DFT results

Al5 P4 Sb1 in I-4, #82 was studied in BEEF-vdW (remark: doubtful), where its effective mass of electrons equals 0.34 m0.

Within PBEsol, Ge3 N8 Si2 Zr1 in R-3m, #166 is found to have a volume of 10.1 Å3/atom.

Within r2SCAN, the cesium sodium cadmium oxide CsNaCdO2 in C2/m, #12 is found to have a lattice parameter a of 12.21 Å, a unit-cell edge length b of 3.909 Å, a unit-cell edge length c of 8.318 Å, a ρ of 5.119 g cm⁻³, an average nearest-neighbor distance ⟨dNN⟩ of 2.334 Å and a conventional unit cell angle β of 100.9 deg.

the indium gallium aluminum antimonide In2GaAlSb4 in R3m, #160 was studied in PET-OMAD-S+D3(BJ) (machine-learned potential), where its lowest zone-center optical phonon frequency (negative if imaginary) equals 28.44 cm⁻¹, its isotropic average of the lattice thermal conductivity tensor at 300 K equals 8.576 W/(m K), its phonon thermal conductivity κph in the plane normal to c at 300 K equals 9.598 W/(m K), its c-axis phonon thermal conductivity κph at T = 300 K equals 6.533 W/(m K) and its average lattice thermal conductivity of the isotopically pure crystal at 300 K equals 8.636 W/(m K).

Within PBEsol, the magnesium scandium aluminum oxide Mg2ScAl3O8 in R-3m, #166 (remark: doubtful) is found to have a hole conductivity effective mass (directional harmonic mean) of 1.829 m0.

Within PBEsol, the magnesium copper hafnium telluride MgCu2HfTe4 in I-42m, #121 (-3% biaxial strain in the (001) plane) is found to have a volume of 28.4 Å3/atom.

Experiment gives Sc2S3 (Fddd) a formation enthalpy of -1171.5 kJ/mol (298 K). the scandium sulfide Sc2S3 in R-3c, #167 was studied in SCAN+rVV10 (remark: doubtful: it includes the strain energy of another functional's geometry), where its E_form equals -2.23 eV atom⁻¹.

intermetallic Ta3NbCr2 in P4/mmm, #123 was studied in HISS, where its volume equals 15.8 Å3/atom.

H2 I1 Na1 in P2_1/m, #11 was studied in SevenNet-0+D3(BJ) (machine-learned potential), where its volume equals 22.9 Å3/atom.

intermetallic ScTi7 in P-6m2, #187 was studied in LDA, where its volume equals 16.7 Å3/atom.

Within r2SCAN+rVV10, OsPt5 in Cmmm is found to have an E_form of 0.09 eV atom⁻¹.

intermetallic NiAuSn in I4/mmm, #139 (+0.75% uniaxial strain along [100]) was studied in PBEsol, where its volume equals 17.0 Å3/atom.

the indium aluminum gallium selenide In2AlGaSe4 in Cm, #8 was studied in PBEsol, where its bulk modulus B0 equals 24 GPa.

Within LDA, Ge1 Sb2 Sc2 Te7 in P-3m1, #164 is found to have a volume of 28.6 Å3/atom.

Within HSE06, Al1 B1 P1 Sb1 in P3m1, #156 (-1% biaxial strain in the (0001) plane) is found to have a computed band-gap energy of 1.19 eV.

intermetallic MgZrCuAg in F-43m, #216 was studied in optB86b-vdW, where its volume equals 17.5 Å3/atom.